Calculated properties

orthorhombic Gd<sub>5</sub>Y<sub>3</sub>O<sub>12</sub> (I2<sub>1</sub>2<sub>1</sub>2<sub>1</sub>, orthorhombic) / Boltzmann equation in r2SCAN (remark: without scattering by spins) / ratio of maximum to minimum directional lattice thermal conductivity at 300 K from the Boltzmann transport equation with the r2SCAN functional 1.04 / r2SCAN BTE phonon thermal conductivity κ<sub>ph</sub> in the direction of poorest heat conduction at 300 K 9.53 W/m·K / lattice thermal conductivity (κ<sub>xx</sub> + κ<sub>yy</sub> + κ<sub>zz</sub>)/3 at 300 K (r2SCAN, BTE) 9.76 W/m·K / r²SCAN κ<sub>l</sub>,avg at T = 300 K and grain size d = 20 nm 2.45 W/m·K
orthorhombic NbW (Cmmm, orthorhombic) / r2SCAN meta-GGA / elastic shear modulus 77 GPa / tensile modulus 208 GPa